| crystal | symmetry | method | volume [Å³ per atom] |
|---|---|---|---|
| Re7B3 | P63mc | r2SCAN meta-GGA | 11.9 |
| PbO3H3 | P3 | r2SCAN+rVV10 | 10.6 |